Q: What does transition-state theory on HSE06-D3(BJ)//r²SCAN+rVV10 give for the reaction OH* + nPrCOOH → C4H7O2* + H2O (nPrCOOH = butanoic acid) on a-Al₂O₃ (7.2 OH/nm²) (1.11 nm² supercell, gas pressure 10 Pa) (remark: r2SCAN+rVV10 missed its lab check on sticking probabilities; one patch of a glass that a learned potential made; the slab has a lower form; with estimated vibrations)?
A: The Arrhenius activation energy of the reaction from the adsorbed state (250 °C) is 0.52 eV, the log10 of the rate constant of the reaction from the adsorbed state in s⁻¹ (250 °C) is 7.8, the log10 of the reverse rate constant in s⁻¹ (250 °C) is 11.8 and the log10 of the reaction probability per collision (250 °C) is 0.0.